First-principles data

Formula	Symmetry	Theory	Cell volume per atom [A^3/atom]
orthorhombic CoB$_{2}$	Pnma, No. 62	r2SCAN	8.1
monoclinic TaMoO$_{4}$	P2/c, No. 13	HSE06	11.7
tetragonal Ni$_{3}$Cu$_{2}$Be$_{4}$Bi	P4/nmm, No. 129	r2SCAN	11.9
triclinic W$_{4}$(N$_{2}$)(N$_{3}$H)(N$_{3}$)$_{22}$	P1, No. 1	HSE06+D3	15.3